PBEsol on r²SCAN geometries gives the recoil ejection of HfF from the surface of hydroxylated monoclinic HfO2(001), with 7.6 bridging OH per nm², then modified (OH replaced by F: 0.9 per nm²) (kick along the outward normal to the entire HfF group with the ligands it shares with neighbours, 5 Hf–O and 1 F–Hf surface bonds, Hf 1.75 Å beneath the top atom, cell area 1.06 nm², 0 K) (remark: not checked against measurements) an energy cost of removing a neutral HfF group with both fragment and surface held rigid of 20.38 eV.